Calculated properties

1. atomic H adsorbed on Si-terminated CoSi2(111) precovered with 2.7 (Cp) per nm², 1.49 nm² cell: rev-vdW-DF2 (remark: the search may have missed a lower arrangement of the layer) nearest-neighbour H_ads–Co_surf distance 1.59 Å, nearest-neighbour H_ads–Si_surf distance 1.77 Å